Computed values

crystal & case & method & remark & barrier height for the reverse reaction [eV] \\
\hline
near-interface As-Ga3 dangling bond for HfO$_{2}$ on GaAs(110) & 1.2 Å into the GaAs from interface 2, the lower (110) face of GaAs against HfO2, total charge 0, reaction: As• + NH3 → As-NH2 + H & DFT-r2SCAN & one path at one site in one model; the released atom ends up bonded, not free; the climb out of an intermediate well exceeds this barrier; more than one step, with one saddle converged; not checked against measurements & 0.35 \\